First-principles data

formula & symmetry & system & theory & remark & result \\
\hline
BaInGeH & P3m1 & - & vdW-DF-C09 & - & volume 23.3 Å³/atom \\
ordered W$_{0.5}$Mo$_{0.5}$O$_{3}$ & R3m & - & PBEsol & - & volume 14.0 Å³/atom \\
HfNb$_{2}$WO$_{10}$ (hafnium niobium tungsten oxide) & P4mm & - & PBEsol & without LO-TO splitting & top optical phonon 992 cm-1 \\
cubic zinc selenide & - & +4.5% strain applied along the [110] axis & r²SCAN & - & energy relative to the unstrained cell 10.67 meV/atom; uniaxial stress, positive in tension 3.388 GPa \\
Ta$_{4}$SiC & P2/m & - & HISS & - & volume 15.7 Å³/atom \\
ordered GeS₀.₂₅Se₀.₂₅Te₀.₅ & No. 160 & at 6 GPa & PBEsol & without LO-TO splitting & top optical phonon 236 cm-1 \\
ordered SrBr$_{1.5}$Cl$_{0.5}$ & P$\bar{4}$m2 & - & LDA & - & energy of formation -2.53 eV/atom \\
La$_{2}$Si (lanthanum silicide) & Cmcm & - & PBEsol & - & energy of formation -0.48 eV/atom \\